Computed values

Task: estimate the DFT-r2SCAN result for orthorhombic intermetallic NiPd6Au2 (space group Fmmm).
Answer: volume 15.2 Å³ per atom

Task: estimate the DFT-r2SCAN result for Mg5Nb3N8 (space group R-3m).
Answer: unscreened plasma energy of free electrons 3.14 eV, least unscreened plasma energy over polarisations 2.55 eV, lowest plasmon 1.11 eV, width of clear window above plasmon 0.11 eV, sunlight absorbed by an opaque piece 70 % and daylight through a 10 nm film 63 %